crystal  case  theory  remark  result
monoclinic zirconia  Al incorporated on the Zr sublattice paired with Ga incorporated on the Zr sublattice, charge -1, spin 1/2, about C1 symmetry, nucleus: O with 1 Al at 1.94 Å and 1 Zr at 2.23 Å, with the most spin  PBEsol on HSE06 geometries  this charge is never the stable one  Fermi contact hyperfine coupling a<sub>iso</sub> of ¹⁷O -27.0 MHz; A<sub>dip</sub>(¹⁷O) (A∥ = A<sub>iso</sub> + 2A_dip) -96.9 MHz; ¹⁷O quadrupole coupling constant -10.4 MHz; local spin population from Voronoi analysis 0.649 electrons
Ge(001)-2x1:H  reaction SiH2Cl2(g) + H* → SiH2Cl* + HCl(g) (exchange with a surface group; the molecule's Si atom gives one of its own H atoms to the leaving group, and takes the surface's) at a surface Sn atom next to Ge, 2.56 nm² supercell  ωB97M-V//r2SCAN+rVV10  not checked against measurements  E<sub>a</sub> from the adsorbed state 1.86 eV; energy of the transition state above the separated reactants 1.52 eV; reverse reaction barrier measured from an intermediate 1.66 eV; overall energy barrier including desorption (largest rise from any state to a later one) 1.86 eV